Q: What does HSE06 give for AgCuHgGeSe4 in I-4?
A: The theoretical widest gap near the Fermi level is 0.408 eV and the theoretical gap between filled and empty levels is 0.408 eV.

Q: What does RS-DDH give for SnS$_{2}$ in R$\bar{3}$m?
A: The theoretical widest gap near the Fermi level is 1.891 eV and the theoretical gap between filled and empty levels is 1.891 eV.
Experimentally, SnS2 (P-3m1) has a band gap of 2.2 eV (298 K, direct).